Simulation summary

Compound	System	Functional	Remark	Result
amorphous Si3N4 with surface densities of 4.3 NH2 and 4.3 NH per nm²	reaction N-H* + TiBr4 → N-TiBr3* + HBr, A = 1.16 nm² per cell	HSE06-D3(BJ)//r2SCAN+rVV10	r2SCAN+rVV10 missed its lab check on barriers; its edge-sharing tetrahedra may be unusually reactive; one patch of a glass that a learned potential made; the saddle may be that of another motion; the slab has a lower form	transition-state energy referenced to the reactants at infinite separation -0.82 eV
bare W(110) surface	reaction MoOCl4 → MoOCl3* + Cl* at a full inhibitor layer of aniline (bound by aniline → C6H6N* + ½ H2; 2.0 per nm²), less one molecule per cell,, A = 1.48 nm² per cell	rev-vdW-DF2//r2SCAN+rVV10	not checked against measurements	transition-state energy referenced to the reactants at infinite separation -6.05 eV; activation energy from the adsorbed state 0.14 eV; E(adsorbed products) − E(separated reactants) -6.57 eV
amorphous Si2N2O (1.7 NH2/nm², 3.4 OH/nm², 3.4 NH/nm²)	reaction O-H* + HfCl4 → O-HfCl3* + HCl, A = 1.18 nm² per cell	r2SCAN+rVV10	this method missed its lab check on barriers; its edge-sharing tetrahedra may be unusually reactive; one patch of a glass that a learned potential made; the saddle may be that of another motion; the slab has a lower form	transition-state energy referenced to the reactants at infinite separation -0.90 eV
amorphous HfO2 with 6.7×10¹⁴ OH/cm²	reaction O-H* + Ru(EtCp)2 → O-Ru(EtCp)* + EtCpH (Ru(EtCp)2 = bis(ethylcyclopentadienyl)ruthenium) at a full inhibitor layer of ethanol (bound by EtOH + OH* → C2H5O* + H2O; 5.9 per nm²), A = 1.19 nm² per cell	ωB97M-V//r2SCAN+rVV10	not checked against measurements; from a constrained structure, not a true saddle; one patch of a glass that a learned potential made	transition-state energy referenced to the reactants at infinite separation 6.13 eV; activation energy from the adsorbed state 7.05 eV; shift of the transition-state energy by the inhibitor, inhibited less uninhibited surface, each at its best site 5.22 eV
bare Ru(0001) surface	reaction Ru(dmbd)(CO)3 → Ru(dmbd)(CO)2* + CO* (Ru(dmbd)(CO)3 = tricarbonyl(2,3-dimethylbutadiene)ruthenium) at a full inhibitor layer of acetic acid (bound by AcOH → C2H3O2* + ½ H2; 7.6 per nm²), less one molecule per cell,, A = 1.57 nm² per cell	optB88-vdW//r2SCAN+rVV10	not checked against measurements; a higher saddle may lie on the way; from a constrained structure, not a true saddle; the inhibitors move aside, over an unknown barrier	transition-state energy referenced to the reactants at infinite separation 1.87 eV; activation energy from the adsorbed state 2.51 eV
amorphous Al2O3 with 7.2 OH per nm²	reaction [C2H5O]* + MoF6 → F* + [C2H5O]MoF5 at a full inhibitor layer of ethanol (bound by EtOH + OH* → C2H5O* + H2O; 5.4 per nm²), 1.11 nm² cell	r2SCAN+rVV10	not checked against measurements; a higher saddle may lie on the way; from a constrained structure, not a true saddle; one patch of a glass that a learned potential made; the slab has a lower form	transition-state energy referenced to the reactants at infinite separation -0.51 eV; activation energy from the adsorbed state 0.25 eV
amorphous SiO2 with 4.1×10¹⁴ OH/cm²	reaction O-H* + Mo(PhEt)2 → O-Mo(PhEt)(PhEt·H)* (Mo(PhEt)2 = bis(ethylbenzene)molybdenum) at a full inhibitor layer of bis(dimethylamino)dimethylsilane (bound by SiMe2(NMe2)2 + H* → SiC4H12N* + C2H7N; 2.1 per nm²), less one molecule per cell,, A = 1.45 nm² per cell	optB88-vdW//r2SCAN+rVV10	not checked against measurements; a lower path may exist; a spectator ligand has slipped on or left its metal; an unconfirmed saddle; one patch of a glass that a learned potential made; the reference layer relaxed to a lower form; the slab has a lower form	transition-state energy referenced to the reactants at infinite separation 1.18 eV; activation energy from the adsorbed state 2.45 eV; shift of the transition-state energy by the inhibitor, inhibited less uninhibited surface, each at its best site 1.68 eV
Cu2O(100) with 5.6 bridging OH/nm² (model of native copper oxide)	reaction HfCpCl3 → Hf(C5H5)Cl2* + Cl* (with one of the surface's OH pulled off it and onto the Hf, so that the unit has no bond to the surface; HfCpCl3 = trichloro(cyclopentadienyl)hafnium), A = 1.43 nm² per cell	HSE06-D3(BJ)//r2SCAN+rVV10	r2SCAN+rVV10 missed its lab check on barriers; an approximate top, which may be no true saddle	transition-state energy referenced to the reactants at infinite separation -1.44 eV
bare Mo(110) surface	reaction Mo(NMe2)4 → C8H23MoN4* + H* (by C-H scission; Mo(NMe2)4 = tetrakis(dimethylamido)molybdenum) at a full inhibitor layer of acetylacetone (enol) (bound by Hacac → C5H7O2* + ½ H2; 3.3 per nm²), less one molecule per cell,, A = 1.54 nm² per cell	r2SCAN+rVV10	not checked against measurements; an unconfirmed saddle	transition-state energy referenced to the reactants at infinite separation 0.06 eV; activation energy from the adsorbed state 0.98 eV; shift of the transition-state energy by the inhibitor, inhibited less uninhibited surface, each at its best site 4.00 eV
pristine (100) surface of TiN	reaction [C2H6N]* + Ru(C6H6)(chd) → [C2H6N]Ru(C6H6)* + chd (Ru(C6H6)(chd) = (benzene)(1,3-cyclohexadiene)ruthenium) at a full inhibitor layer of bis(dimethylamino)dimethylsilane (bound by SiMe2(NMe2)2 → SiC4H12N* + C2H6N*; 1.1 per nm²), less one molecule per cell,, A = 1.78 nm² per cell	optB88-vdW//r2SCAN+rVV10	not checked against measurements; from a constrained structure, not a true saddle; its electronic state is in doubt	transition-state energy referenced to the reactants at infinite separation 2.73 eV; activation energy from the adsorbed state 3.77 eV
bare Cu(111) surface	reaction [C4H9S]* + Ru(dmbd)(CO)3 → [C4H9S]Ru(dmbd)(CO)2* + CO (Ru(dmbd)(CO)3 = tricarbonyl(2,3-dimethylbutadiene)ruthenium) at a full inhibitor layer of butanethiol (bound by BuSH → C4H9S* + ½ H2; 6.1 per nm²), A = 1.48 nm² per cell	optB88-vdW//r2SCAN+rVV10	not checked against measurements; from a constrained structure, not a true saddle	transition-state energy referenced to the reactants at infinite separation 6.87 eV; activation energy from the adsorbed state 7.46 eV
carbon-bridged OSG (SiCOH) with bridging CH2:O = 1:3 (model Si32C16O48H32)	reaction Si-C + H2O → Si-OH + H-C of one molecule with one Si-C bond, one bond chosen as representative, 1.86 Å long, coordination 2 O + 2 C at the attacked Si and 2 H + 2 Si at the leaving C, angles to the bond at that C 108°, 110°, 118°	rev-vdW-DF2 on r2SCAN+rVV10 geometries	barely checked against measurements; the glass is a bond-switching model; probably about 0.2 eV too low, to judge by coupled cluster on molecules	energy of the activated complex relative to the free gas and the bare glass 1.92 eV; E_act with respect to the molecule's most favorable state next to the bond 2.43 eV